Simulation summary

| crystal | system | functional | remark | result |
|---|---|---|---|---|
| GaN covered by amorphous Ti0.5Zr0.5O1.45N0.36 | - | r²SCAN with hybrid band edges | a learned potential made the glass; this method failed a lab check: barrier for electrons | ΔEc (insulator relative to the semiconductor) 0.768 eV |
| TaSi2 on Si(111), with segregated C | - | r²SCAN with HSE06 band edges | this method failed its lab check | n-type Schottky barrier 0.54 eV; p-type Schottky barrier 0.57 eV |
| monolayer WS2 on Nb(110) | - | r²SCAN+rVV10 with HSE06 band edges | this method failed a lab check: a barrier's change between two contacts, against spectra | n-type Schottky barrier 0.803 eV; p-type Schottky barrier 1.263 eV |
| KTaO3/AgNbO3 heterojunction on SrTiO3(001) | - | a dielectric-dependent hybrid + spin-orbit coupling | - | hole barrier from the first layer into the second layer -1.104 eV; calculated bandgap of the first layer 3.854 eV; calculated bandgap of the second layer 2.178 eV |
| PtCoO2 (01-12) (R-3m) on ZrO2 (11-1) (P2_1/c) | - | r²SCAN+rVV10 | this method failed a lab check: work of separation | interfacial work of separation 1.70 J/m² |
| Ba2SnO4 (001) (I4/mmm) grown on ZnTe (110) (F-43m) | - | r²SCAN+rVV10 with HSE06 band edges | - | hole barrier from the film into the substrate -2.45 eV; electron barrier from the substrate into the film -0.06 eV |
| SrxPb1−xZrO3 (x = 0.5)/CaZrO3 heterojunction on PbSnO3(001) | - | a dielectric-dependent hybrid + spin-orbit coupling | - | hole barrier from the first layer into the second layer 1.232 eV; calculated bandgap of the first layer 4.213 eV; calculated bandgap of the second layer 6.050 eV |
| Cr2AlC (0001) (P6_3/mmc) on BaSnF6 (11-20) (R-3) | - | r²SCAN+rVV10 | - | shortest interatomic distance across the interface 1.71 Å; interfacial dipole -0.46 eV |
| BeO (10-10) (P6_3mc) covered by TaAs2 (20-1) (C2/m) | - | r²SCAN+rVV10 with HSE06 band edges | this method failed a lab check: a barrier's change between two metals on one substrate | n-type Schottky barrier 5.97 eV; p-type Schottky barrier 3.63 eV |
| Rh/CdSe (000-1) Schottky contact | - | r²SCAN with HSE06 band edges | this method failed a lab check: a barrier's change between two contacts on one III–V crystal; this method failed a lab check: a barrier's change between two nitrides or other such compounds on Si or Ge | n-type Schottky barrier 0.24 eV; p-type Schottky barrier 1.17 eV |
| amorphous ZrO2 covered by largely disordered CdNi, with 4.5 interfacial O atoms per nm² | - | r2SCAN | a learned potential made the glass | vacuum WF of the gate electrode with the dielectric removed 4.877 eV |
| 4H-SiC covered by amorphous Y0.9Ga0.1O1.5 | - | r2SCAN | a learned potential made the glass | mass density of the insulator 4.953 g/cm³; optical permittivity of the dielectric 3.749 |
| Ta2C (10-10) (P-3m1) on PbPo (100) (Fm-3m) | - | r²SCAN+rVV10 | this method failed a lab check: work of separation | interfacial work of separation 2.33 J/m² |
| ZrRu/GaN (10-10) Schottky contact | - | r²SCAN with HSE06 band edges | this method failed its lab check | n-type Schottky barrier 0.68 eV; p-type Schottky barrier 2.48 eV |
| SnSe (100) (Pnma) on ZnTe (110) (F-43m) | - | r²SCAN+rVV10 | - | interfacial work of separation 0.24 J/m²; shortest interatomic distance across the interface 3.60 Å; interfacial dipole -0.06 eV |
| Al(001) on LiYF4(112) (scheelite structure) | - | r²SCAN+rVV10 with HSE06 band edges | - | n-type Schottky barrier 3.40 eV |
| WP2/AlN (0001) Schottky contact | - | r²SCAN with HSE06 band edges | this method failed its lab check | n-type Schottky barrier 2.73 eV; p-type Schottky barrier 2.87 eV |
| Cu3Au (111) on top of SnO2-terminated BaSnO3 (001) | - | r²SCAN+rVV10 with HSE06 band edges | - | n-type Schottky barrier 0.22 eV |
| Ta5Si3/Si (001) Schottky contact, with Li segregated at the interface | - | r2SCAN | - | interface energy 1.42 J/m² |
| P63/mmc Ru(0001) on Fddd RuGa2(001) | - | r²SCAN+rVV10 | - | shortest interatomic distance across the interface 2.64 Å; interfacial dipole 0.54 eV |
| GaN/In0.0625Al0.3125Ga0.625N on GaN(0001) | - | HSE06 + spin-orbit coupling | this method failed a lab check: barrier for holes | hole barrier from the first layer into the second layer 0.076 eV |
| LaOF (101) (P4/nmm) on Ir (111) (Fm-3m) | - | r²SCAN+rVV10 | this method missed its lab check | static dielectric constant ε⊥ of the film perpendicular to its plane 13.6 |
| P-3m1 Ag2BaS2(10-11) on Pm-3m SrZrO3(100) | - | r²SCAN+rVV10 | - | interfacial work of separation 1.33 J/m²; shortest interatomic distance across the interface 2.64 Å; interfacial dipole 0.55 eV |
| 2D heterostructure WTeSe/MoSeS | - | HSE06 with r²SCAN's spin-orbit shift | - | calculated bandgap of the bottom layer 1.938 eV; calculated bandgap of the top layer 1.493 eV |
| SrAg5 (10-10) (P6/mmm) on TiO2 (101) (I4_1/amd) | - | r²SCAN+rVV10 | this method failed a lab check: work of separation | interfacial work of separation 1.34 J/m² |
| Zr3GeO8 (101) (I-42m) on Al (111) (Fm-3m), which rearranged | - | r²SCAN+rVV10 | an idealized interface; this method failed its lab check | high-frequency (clamped-ion) inverse interface capacitance -1.2 m²/F; frozen-ion interfacial contribution to the equivalent oxide thickness -0.4 Å |
| La2O3 (0001) (P-3m1) on ZnCN2 (110) (I-42d) | - | r²SCAN+rVV10 | - | interfacial work of separation 0.80 J/m²; shortest interatomic distance across the interface 1.95 Å; interfacial dipole -0.73 eV |
| TaSi2/Si (001) Schottky contact, with F segregated at the interface | - | r2SCAN | - | interface energy 0.99 J/m² |
| Ir (111) on top of rutile-type GeO2 (110) | - | r²SCAN+rVV10 with HSE06 band edges | - | n-type Schottky barrier 1.54 eV |
| 2D heterostructure SnSe2/antimonene | - | r²SCAN+rVV10 with HSE06 band edges | unreliable, as it has next to no gap | electron barrier from the bottom layer into the top layer -1.122 eV |
| 4H-SiC covered by amorphous Hf0.9Ga0.1O1.42N0.35 | - | r²SCAN with hybrid band edges | a learned potential made the glass | ΔEv (barrier for holes) 1.069 eV |
| Si(001)/ZrSi2(010) heterointerface with C atoms occupying Si sites | 1.69×10¹⁴/cm² | r2SCAN | another sort of site lies lower; a lone dopant may differ; an idealized interface; this method failed its lab check | n-type SBH modulation by the interfacial dopant, relative to the undoped contact 0.12 eV |